First-principles data

RPBE ΔSCF on r2SCAN+rVV10 geometries run on adsorbate-free Co (0001) facet, surface Co atom (bonded to 9 Co, and to 2 C of the adsorbate; 0.2 Å above the adsorbate-free surface's top heavy atom; one of 2 alike) beside intact adsorbed benzotriazole, coverage 1.19 per nm² (remark: its lab check passed, but had no case like this; about the mean of a spin-split line) finished: Co 2p3/2 relative binding energy (substrate line set to zero) = -0.14 eV
PBEsol ΔSCF on r2SCAN+rVV10 geometries run on adsorbate-free Cu (100) facet, Co atom (in C6H5CoO; bonded to 6 C, and to 4 Cu of the surface) of the adsorbed product of the step CoCp(CO)2 → Co(C5H5)(CO)* + CO*, coverage 0.99 per nm² (remark: not checked against measurements; the product may have lower forms; less sure for a transition metal in a compound) finished: core-level Co 2p3/2 binding-energy shift (relative to Co bonded to 7 C in gaseous CoCp(CO)2, after adding the adsorbate-free surface's work function) = -3.00 eV
PBEsol ΔSCF on r2SCAN+rVV10 geometries run on bare Ir(111), Co atom (in C11H10Co2O5; bonded to 4 C and Co, and to Ir of the surface) of the adsorbed product of the step CCTBA → CO* + C11H10Co2O5* (CCTBA dissociates at its Co-C bond), coverage 0.98 per nm² (remark: not checked against measurements; the product may have lower forms; less sure for a transition metal in a compound) finished: core-level Co 2p3/2 binding-energy shift (relative to Co bonded to 5 C and Co in gaseous CCTBA, after adding the adsorbate-free surface's work function) = -2.54 eV
r2SCAN ΔSCF on r2SCAN+rVV10 geometries run on bare AlN(10-10), Co atom (in C12H10Co2O6; bonded to 6 C) of reacted dicobalt hexacarbonyl tert-butylacetylene (rearranged), coverage 0.59 per nm² (remark: not checked against measurements; other products may be lower; less sure, as electrons probably drifted into a level that the hole pulls down; less sure for a transition metal in a compound) finished: core-level Co 2p3/2 binding-energy shift (relative to Co bonded to 5 C and Co in gaseous CCTBA) = -0.98 eV, final-state (screening) part of the Co 2p3/2 shift (relative to Co bonded to 5 C and Co in gaseous CCTBA) = -1.07 eV
r2SCAN ΔSCF on r2SCAN+rVV10 geometries run on bare CoSi2(111), ending in a Si-Co-Si trilayer, surface Co atom (bonded to 7 Si, and to I of the adsorbate; 0.5 Å below the adsorbate-free surface's top heavy atom; one of 3 alike) beside reacted SiI4 (split into I2Si (on Co and Si) and 2 × I (on Co and Si)), coverage 0.91 per nm² (remark: its lab check passed, but had no case like this; other products may be lower) finished: Co 2p3/2 relative binding energy (substrate line set to zero) = -0.12 eV, Co 2p3/2 XPS shift due to initial-state effects, measured from the substrate's own peak = 0.00 eV, final-state relaxation term in BE(Co 2p3/2) − BE(substrate Co 2p3/2) = -0.12 eV